Computed values

Within r²SCAN+SOC, CaCu₃B (P-6m2) is found to have a formation energy of 0.16 eV per atom.
RhCu₂Al₃ (P4/mmm) was studied in HSE06 (remark: doubtful: it includes the strain energy of another functional's geometry), where its formation energy equals -0.58 eV per atom.